{"compound": "ordered Ta0.5Nb0.5Co", "space_group": "#11", "method": "vdW-DF2", "remark": "doubtful: it includes the strain energy of another functional's geometry", "formation energy from the elements [eV per atom]": -0.12}
{"compound": "HfZrTaTeSe5", "space_group": "#8", "method": "rVV10", "formation energy from the elements [eV per atom]": -0.99}